NaLiBeI4 (I-4) was studied in r2SCAN+rVV10, where its shear modulus equals 4.2 GPa and its Young's modulus equals 11.4 GPa.
Within r2SCAN+rVV10, brannerite-type ZnV2O6 (C2/m) is found to have a shear modulus of 51 GPa and a Young's modulus of 131 GPa.
Na2CuTaO4 (P2/c) was studied in r2SCAN meta-GGA, where its shear modulus equals 28.9 GPa and its Young's modulus equals 74.5 GPa.
InGaS2 (Pmn2_1) was studied in r2SCAN meta-GGA, where its shear modulus equals 20.3 GPa and its Young's modulus equals 48.7 GPa.
Within r2SCAN meta-GGA, tetragonal sodium alanate is found to have a shear modulus of 15 GPa and a Young's modulus of 36 GPa.
Within DFT (PBEsol), ErNb4C5 (R-3m) is found to have a shear modulus of 194 GPa and a Young's modulus of 473 GPa.
dolomite-type MgCd(CO3)2 (R-3) was studied in r2SCAN meta-GGA, where its shear modulus equals 52 GPa and its Young's modulus equals 134 GPa.
BaThN2 (P6_3/mmc) was studied in r2SCAN meta-GGA, where its shear modulus equals 50 GPa and its Young's modulus equals 132 GPa.
HoScO3 (holmium scandate) (Pnma) was studied in r2SCAN meta-GGA, where its shear modulus equals 90 GPa and its Young's modulus equals 232 GPa.
Within r2SCAN meta-GGA, Er3NiSi3 (C2/m) is found to have a shear modulus of 72 GPa and a Young's modulus of 177 GPa.
Within r2SCAN+rVV10, LiSnBr3 (R3c) is found to have a shear modulus of 5.7 GPa and a Young's modulus of 15.4 GPa.
Within r2SCAN meta-GGA, Li2GeF6 (P-31m) is found to have a shear modulus of 46.4 GPa and a Young's modulus of 114 GPa.